Calculated properties

first transition state in the aqueous cleavage of the Si-C bond of Si(OH)3-C6H5 (a cluster model of a low-k film, as made or after a plasma) by F⁻, 3 further explicit waters, etchant at 1 mol/L, associative path; at this point: Si-F forms | B3LYP-D4/C-PCM | Si-C distance (bond to the leaving group) 1.857 Å | magnitude of the imaginary frequency 167 cm-1 | Si-F distance (forming bond) 2.284 Å | angle between the forming bond and the bond to the leaving group 84 degrees
gas-phase proton-transfer reaction Si(CH3)3(OH) + H2O → Si(CH3)2(OH)2 + CH4 | ωB97X-D3(BJ) | Si-C distance (reacting bond in the first reactant) 1.87 Å | Si-C Mayer bond order (reacting bond in the first reactant) 1.11 | Hirshfeld charge on the Si in the first reactant 0.44 e | H-O distance (reacting bond in the second reactant) 0.96 Å | H-O Mayer bond order (reacting bond in the second reactant) 1.00
first intermediate in the aqueous cleavage of the Si-C bond of SiF3-CH2F (a cluster model of a low-k film, as made or after a plasma) by acid hydrolysis with H3O⁺, 3 further explicit waters, etchant at 1 mol/L, associative path; at this point: adduct | B3LYP-D4/C-PCM | Si-C distance (bond to the leaving group) 1.884 Å | Si-O distance (new bond) 1.903 Å | angle between the new bond and the bond to the leaving group 94 degrees